Calculated properties

Compound  Symmetry  Theory  θ<sub>D</sub>^el [K]
Cu<sub>4</sub>SrBaO<sub>6</sub>  C2/m  DFT-PBEsol  387.5
Tl<sub>2</sub>FBr  R-3m  DFT-PBEsol  110.9
AuPtLaZn  R3m  DFT-PBEsol  207.9
ZrRuSi2  R-3m  DFT-PBEsol  455.4
MgHfRuCu  F-43m  DFT-PBEsol  281.7
SrCsP  P4/nmm  DFT-PBEsol  153.7
Al<sub>4</sub>GaAs<sub>4</sub>Sb  Imm2  PET-MAD-S 1.6+D3(BJ) (machine-learned potential)  342.4
SnMgCuNaSe<sub>4</sub>  I-4  DFT-PBEsol  181.8
InSc<sub>5</sub>N<sub>6</sub>  P-3m1  DFT-r2SCAN  784.6
Al<sub>6</sub>AgCuW<sub>4</sub>  C2/m  DFT-PBEsol  344.2
Cu<sub>2</sub>Sr<sub>3</sub>O<sub>5</sub>  Immm  DFT-PBEsol  461.8
Cd4Zn3S7  R3m  DFT-PBEsol  260.7
Pb<sub>3</sub>SnCs<sub>4</sub>Sb<sub>4</sub>  P3m1  PET-MAD-S 1.6 (machine-learned potential)  132.0
TiBaLi<sub>2</sub>O<sub>4</sub>  I-42m  PBEsol+U  394.7
AuPd<sub>2</sub>La  R-3m  DFT-PBEsol  183.9
NbCaNO<sub>2</sub>  P4mm  DFT-PBEsol  449.7
ZrSc<sub>2</sub>Ba<sub>3</sub>SO<sub>8</sub>  C2/m  MACE-MPA-0 (machine-learned potential)  418.7
PbHfO<sub>4</sub>  Pmmm  DFT-PBEsol  392.8
In2SSe2  Imm2  DFT-PBEsol  176.9
GaAl<sub>3</sub>Cr  R-3m  SevenNet-0 (machine-learned potential)  460.7
AlGaBP<sub>3</sub>  C222<sub>1</sub>  PET-MAD-S 1.6 (machine-learned potential)  599.8
Ta<sub>2</sub>TiGe<sub>6</sub>  C222  DFT-PBEsol  447.6
TaV<sub>2</sub>HfC<sub>4</sub>  Pmm2  DFT-PBEsol  669.4
BiAgF<sub>4</sub>  I4<sub>1</sub>/amd  PBEsol+D3  248.3